First-principles data

Task: estimate the TASK result for an O vacancy plus F close to the interface between orthorhombic-phase HfO2(100) and amorphous SiO2 (within orthorhombic-phase HfO2 at a distance of 0.7 Å from interface 1) (remark: one site in one model; the same calculation in HSE06 missed its lab check).
Answer: Et − EV (+1/-1, o-HfO2) 5.44 eV